First-principles data

At the r2SCAN level, AlLi<sub>4</sub>O<sub>6</sub>Tc [#5] shows an Al 3p partial density of states at the Fermi level per eV per Al atom of 0.002, a Tc 4d partial density of states at the Fermi level per eV per Tc atom of 0.25 and an O 2p partial density of states at the Fermi level per eV per O atom of 0.033.
At the r²SCAN+rVV10 level, Cl<sub>5</sub>InKLi [#15] shows a formation energy per atom of -1.83 eV per atom.